Computed values

In2AlSb3 (I-4m2), (100) surface, 9.1 Å film
functional: LAK
electron affinity: 3.78 eV